First-principles data

[ωB97M-V/SMD//B3LYP-D4 with 12 explicit outer waters] the aqueous equilibrium [Cu(H2O)4]⁺ + H2NSO3⁻ ⇌ [Cu(H2NSO3)(H2O)3] + H2O, ligand, in any protonation state: sulfamate (remark: this method missed its lab check; the method's mean absolute error on like measurements is 1.8 log units): log10 K_assoc at T = 25 °C = 3.6, ΔrG° at 25 °C = -20.4 kJ mol⁻¹
[ωB97M-V/SMD//B3LYP-D4 with 12 explicit outer waters] reaction [Au(NH₃)₃(H₂O)]³⁺ + NH₃ ⇌ [Au(NH₃)₄]³⁺ + H₂O in aqueous solution (remark: this method missed its lab check; the method's mean absolute error on like measurements is 1.8 log units): log10 K_assoc at T = 25 °C = 9.7, ΔrG° at 25 °C = -55.6 kJ mol⁻¹
[r2SCAN-D4/SMD//B3LYP-D4 with no outer waters] the aqueous equilibrium [Ga(H2O)6]³⁺ + NH2OH ⇌ [Ga(NH2OH)(H2O)5]³⁺ + H2O, ligand, in any protonation state: hydroxylamine (remark: the same calculation in ωB97M-V/SMD missed its lab check; the method's mean absolute error on like measurements is 8.8 log units): log10 K_assoc at T = 25 °C = 6.4
[PBE0-D3(BJ)/SMD//B3LYP-D4 with 12 explicit outer waters] aqueous complexation reaction [Co(H₂O)₆]³⁺ + CH₂N₅⁻ = [Co(CH₂N₅)(H₂O)₅]²⁺ + H₂O, ligand, in any protonation state: 5-aminotetrazolate (remark: the same calculation in ωB97M-V/SMD missed its lab check; the method's mean absolute error on like measurements is 2.2 log units; a ligand is largely a radical, so the oxidation state is only formal): log10 K_assoc at T = 25 °C = 14.3